Simulation summary

| compound | symmetry | system | method | remark | result |
|---|---|---|---|---|---|
| additional sodium atom in the amorphous GeSe matrix | - | εF = Eg/2, referenced to the VBM | PBEsol on r2SCAN geometries | not checked against measurements; a learned potential made the glass | ground-state charge state 1 e |
| GaAs | F-43m | interstitial Li at the Ga core of the Lomer edge dislocation, Burgers vector 1/2⟨110⟩, line along ⟨110⟩, glide plane (001), core structure: 5/7 ring, one defect per 16.0 Å of line | HSE06 on r2SCAN geometries | not checked against measurements; the crystal between the cell's cores is strongly sheared | lowest-formation-energy charge state in the dislocation core, EF − EV = 47% of Eg 1 e; equilibrium charge state q in the bulk for EF = E_VBM + 47% of Eg 1 e |